* amorphous In-Ga-Zn-O (In:Ga:Zn = 1:4:1), O atom (bonded to 1 In and 3 Ga; 3.46 Å from the defect) at an O vacancy (charge +2; the missing O was bonded to 1 In and 2 Ga; nearest metals Ga at 2.6 Å, In at 2.6 Å, Ga at 2.8 Å, Ga at 3.0 Å and Ga at 3.2 Å): DFT (r2SCAN) (remark: such values missed their lab check; a learned potential made the glass; the sign means little, as η is near 1) oxygen-17 quadrupolar coupling C_Q -3.40 MHz, quadrupolar asymmetry 0.99
* elementary step SiH3CH3* → SiH2CH3* + H* on the Si termination of NbSi2(10-12) at 9.1 nm⁻² Cl precoverage, lateral cell area: 1.53 nm²: r2SCAN+rVV10//rev-vdW-DF2 (remark: the same calculation in rev-vdW-DF2 missed its lab check on clean surfaces' barriers; the surface itself rearranges; the layer rearranges into a higher form than its reference, and a lower one may exist; the layer rearranges into a lower form than its reference; the layer has a lower arrangement that the search missed; the search may have missed a lower arrangement of the layer; may include a further rebuilding of the surface; the barrier may be far too high, as the top wasn't joined to the reactant; getting through the layer probably has a higher barrier; no saddle, as the path falls straight to the products) energy at the proposed path's maximum minus that of the non-interacting adsorbed products 0.40 eV
* hydroxylated (-111) surface of monoclinic ZrO2 with 4.5 bridging OH groups per nm², B atom (in BCl2; bonded to 2 Cl, and to 2 O of the surface) of the adsorbed product of the step O-H* + BCl3 → O-BCl2* + HCl, coverage 0.75 × 10¹⁴ cm⁻²: PBEsol ΔSCF on r2SCAN+rVV10 geometries (remark: not checked against measurements; the product may have lower forms) B 1s CLS relative to B coordinated to 3 Cl in an isolated BCl3 molecule -3.04 eV
* isolated Co adatom on Mo(110) whose top layer contains Zr at a fraction of 1/4: r2SCAN+rVV10 (remark: functionals disagree on its spin; the added element's arrangement is assumed) dTS(ad–Mo), shortest, lowest-barrier hop 2.32 Å, saddle-point height over the outermost atom of the clean surface, lowest-energy hopping path 1.81 Å, q_Bader at the saddle point of the easiest hop -0.24 e, abs(μ_spin) on the adatom (Hirshfeld, easiest-hop saddle) 2.02 Bohr magnetons